DFT results

With r2SCAN on HSE06 geometries, we obtain for interstitial Rh in diamond cubic Si (Fd-3m) (charge +1, spin 1, about Td symmetry, nucleus: Si with 4 Si at 2.36 Å, 6.08 Å from the atom with the most spin, mean of 24 alike) (remark: the isotropic part lacks core polarization) an isotropic ²⁹Si hyperfine coupling a of -0.89 MHz and an axial ²⁹Si hyperfine coupling b (A∥ = a + 2b) of -0.55 MHz.
With DFT-HSE06, we obtain for an interstitial Ir atom (Ir(i)) in 4H-silicon carbide (P63mc, no. 186) (4H polytype, charge +2, spin 1/2, about Cs symmetry, nucleus: Si with 4 C at 1.86 to 1.88 Å, 4.03 Å from the atom with the most spin) (remark: this charge is never the stable one; sensitive to the k-mesh; the isotropic part lacks core polarization) an isotropic ²⁹Si hyperfine coupling a of -72.6 MHz and an axial ²⁹Si hyperfine coupling b (A∥ = a + 2b) of -7.95 MHz.